DFT results

With DD-PBE0 on HSE06 geometries, we obtain for a substitutional Pt atom in diamond cubic Si (No. 227) (charge +1, spin 1/2, about C3v symmetry, nucleus: Si with 4 Si at 2.35 to 2.36 Å, 5.88 Å from the atom with the most spin, mean of 3 alike) a spin density integrated over the atom's Voronoi cell of 0.010 electrons.
With r2SCAN on HSE06 geometries, we obtain for a pair made of an O-on-C substitution and a C vacancy in 3C-SiC (3C polytype, charge +1, spin 1/2, about Cs symmetry, nucleus: Si with 4 C at 1.88 to 1.89 Å, 3.05 Å from the atom with the most spin, mean of 2 alike) a spin density integrated over the atom's Voronoi cell of 0.014 electrons.